Computed values

formula & case & theory & interatomic distance r(Sc-O) for the bond to the departing group [Å] & imaginary frequency magnitude [cm⁻¹] & Sc-F distance (forming bond) [Å] & forming bond–leaving group bond angle [°] \\
\hline
1st TS of Sc-O scission in Sc$_{2}$O$_{3}$ wet etching (etchant HF, water solvent, cluster model ScCl$_{2}$(H$_{2}$O)-OSc(OH)$_{2}$(H$_{2}$O)) & 3 further explicit waters, etchant at 1 mol/L, a path on which the metal first binds the new group; at this point: Sc-F forms & B3LYP-D4/C-PCM & 2.083 & 121 & 2.829 & 74 \\